We ran rev-vdW-DF2 on CHCHCCHCHCHCO* → CHCHCCHCHCHC* + O* on Rh(100) (remark: not checked against measurements) and found that its surface reaction energy ΔE, each adsorbate in its own cell is 0.32 eV. When the reaction Ge-S + HCl → Ge-Cl + H-S of one molecule with one Ge-S bond in GeS2 (amorphous) (average of 3 typical bonds) is calculated with rev-vdW-DF2 on r2SCAN+rVV10 geometries (remark: the same calculation in r2SCAN+rVV10 missed its lab check on reaction energies; a learned potential made the glass), the overall reaction energy from the free gas molecule and guest-free glass to the product (negative if downhill) is 0.00 eV.